Calculated properties

1. iodic anhydride (I2O5) (space group P21/c): r2SCAN meta-GGA mean I Bader volume 16.0 Å³, mean O Bader volume 15.6 Å³
2. SrLaPS (space group R3m): r2SCAN+rVV10 modulus of elasticity in shear 39.7 GPa, E 98.2 GPa, Poisson's ratio ν 0.24, calculated density 4.33 g cm⁻³, incompressibility K 62.1 GPa, A^U 0.43